DFT-HSE06 predicts that the (001) surface of Ca4Ir (I41/amd) (6.1 Å film) has a calculated band gap of 0.00 eV.
DFT-HSE06 gives the (001) surface of Y2PtSi (P21/m) (14.6 Å film) a calculated band gap of 0.00 eV.
MS2 predicts that cubic strontium nitride hydride (Fd-3m, no. 227) has a calculated band gap of 1.75 eV.
HSE12s gives the (100) surface of CaScTaIr2 (I-4m2) (4.3 Å film) a calculated band gap of 0.00 eV.